Simulation summary

| formula | symmetry | theory | result |
|---|---|---|---|
| CeSc3(BO3)4 | R32 | r2SCAN+U | site moments (Ce) 0.96 μB |
| Rb₃WI₂F₆ | C2/m | r2SCAN+U | site moments (W) 0.45 μB |
| EuTi(PO₄)₂ | C2 | r2SCAN | site moments (Eu) 6.54 μB; site moments (Ti) 0.23 μB |
| LaYNi10 | Pmmm | r2SCAN | site moments (La) -0.08 μB; site moments (Y) -0.07 μB |
| Co₅Ni | C2/m | r2SCAN | site moments (Ni) 0.75 μB |
| InCrVCl6 | P312 | r2SCAN+U+rVV10 | site moments (Cr) 2.83 μB; site moments (V) 2.45 μB |
| CoGaRhS₄ | P4₁22 | r2SCAN | site moments (Co) 0.92 μB; site moments (Rh) 0.06 μB |
| Fr₂LiCr₃F₁₂ | R3̄m | r2SCAN+U | site moments (Cr) 2.37 μB |